Computed values

- RbMnCrTe₃ (rubidium manganese chromium telluride) (P3m1): r2SCAN+rVV10 (remark: the magnetic order is undecided) maximum on-site magnetic moment 4.36 Bohr magnetons, saturation magnetization 0.54 T, absolute value of the spin polarization at E_F 100 %, energy by which FM order is favored over the best competing order 0.5 meV per magnetic atom